Simulation summary

5-layer stack of WS2 in AbA BcB CaC AcA BaB stacking, stacking sequence read from the bottom up, capital letters denote anions / HSE06 on r2SCAN+rVV10 geometries (remark: not checked against measurements) / E_VBM(Γ) − E_vac (top side): -5.496 eV / proportion of the valence-band-edge state localised in layer 1 from the bottom: 3 % / proportion of the valence-band-edge state localised in layer 2 from the bottom: 21 % / proportion of the valence-band-edge state localised in layer 3 from the bottom: 40 % / proportion of the valence-band-edge state localised in layer 4 from the bottom: 30 % / proportion of the valence-band-edge state localised in layer 5 from the bottom: 6 %